Calculated properties

DFT-PBEsol gives Co<sub>6</sub>ZrSiGe<sub>5</sub> (P6mm) (biaxially strained by -3% in the (0001) plane) (remark: doubtful: the average over energy may be far from the value at the Fermi level itself, and can even change the other way) a density of electronic states g(E) within roughly 0.4 eV on either side of the Fermi level of 0.689 states/eV per atom.